DFT results

We ran r²SCAN on IrGaSi [Aea2] and found that its shear modulus is 101 GPa and its Young's modulus is 255 GPa.

We ran r²SCAN on GaAl3As4 [I-42m] and found that its shear modulus is 45 GPa and its Young's modulus is 114 GPa.